Simulation summary

With DFT (r2SCAN), we obtain for a silicon antisite on the nitrogen site next to silicon-site magnesium in beta-Si3N4 (charge -2, C1 but nearly Cs symmetry, local vibrational mode: the highest of 4 found about its light atoms, mostly of atoms other than the defect's Mg) (remark: further local modes may be missing) a harmonic wavenumber of 1213 cm-1 and a harmonic wavenumber (¹⁵N in place of ¹⁴N at an N 1.88 Å from the defect's Mg) of 1182 cm-1. Calculations on the band of the bend of SiH bonded to C and two Si (mixed with the C-Si stretch of SiH2 bonded to C and Si; skeletal bend at C bonded to four Si; the 2nd highest in wavenumber of 3 such; one mode per cell) at the reacting site after the step Si2H6(g) → Si2H5* + H* (at the two atoms of one dimer (bare Si and bare C)) on clean 2×1-reconstructed Si(001) surface (in-plane cell area of 2.4 nm²) with rev-vdW-DF2 (remark: not checked against measurements; the product may have lower forms) yield an infrared intensity (per cell, field normal to the surface) of 0.2 km/mol.